Li₂CdGeO₄ (Pmn2₁), at T = 600 K by DFT (r2SCAN) => median phonon mean free path for heat conduction 24 nm, median group speed of heat-conducting phonon modes 2.4 km s⁻¹, median lifetime of heat-carrying phonons 8.1 ps